Within DFT-r2SCAN, an O vacancy plus 2 H near the a-SiO$_2$/a-InGaZnO$_4$ heterointerface, model 2 (1.2 Å into the amorphous InGaZnO4 from interface 1) (remark: one site in one model; the defect moves or rebonds away from this site; a nearby site is lower; a lower structure may be missing; the passivant doesn't stay bonded at the defect; binding against interstitial H probably comes from the glass's unlike sites, not an attraction; an unsure charge correction; not checked against measurements) is found to have a binding energy (positive if bound) relative to 2 separate atoms of interstitial H 5.0 Å into the amorphous InGaZnO4 (Fermi level at mid-gap of amorphous InGaZnO4) of 1.14 eV.